First-principles data

formula, case, method, remark, ω_harm (intensity-weighted mean) [cm⁻¹]
Si(110):H with one H on every atop site, "band of the bend of SiH bonded to three Si (6 modes per cell) at the reacting site before the step Si-H* + SiMe3(NMe2) → Si-SiMe3* + HNMe2, simulation cell of 1.3 nm²", rev-vdW-DF2, -, 603
Q³ α-cristobalite SiO2(101) surface (4.9 SiOH nm⁻²), "band of the O-H stretch of OH bonded to Si (3 modes per cell) at the reacting site before the step O-H* + SiPh(OMe)3 → O-SiPh(OMe)2* + MeOH, simulation cell of 1.6 nm²", DFT-PBEsol, such values missed their lab check in r2SCAN+rVV10, 3588